When Au8In (space group I4/mmm) (-2.25% uniaxial strain along [110]) is calculated with DFT-r2SCAN, the lattice constant a is 8.733 Å, the lattice constant c is 4.232 Å, the density is 17.41 g/cm³, the mean distance to the nearest neighbour is 2.910 Å, the shortest distance from In to its first shell of neighbours is 2.912 Å and the longest distance from In to its first shell of neighbours is 2.979 Å.
We ran HSE06+D3 on CO2 (space group P42/mnm) (at 1 GPa) (remark: doubtful: two programs disagree under rVV10) and found that its lattice constant a is 4.187 Å and its change in volume is -9.597 %.
We ran HSE06+D3 on AsCl<sub>3</sub> (butter of arsenic) (space group R-3) (at 8 GPa) and found that its lattice constant a is 5.900 Å, its lattice constant c is 16.98 Å, its density is 3.528 g/cm³, its mean distance to the nearest neighbour is 2.211 Å, its shortest distance from Cl to its first shell of neighbours is 2.211 Å and its longest distance from Cl to its first shell of neighbours is 2.211 Å.
When Ag<sub>5</sub>Al<sub>4</sub> (space group P-1) (-0.75% uniaxial strain along [001]) is calculated with DFT-r2SCAN, the lattice constant a is 5.025 Å, the lattice constant b is 5.023 Å, the lattice constant c is 6.900 Å, the density is 7.300 g/cm³, the mean distance to the nearest neighbour is 2.725 Å and the shortest distance from Ag to its first shell of neighbours is 2.715 Å.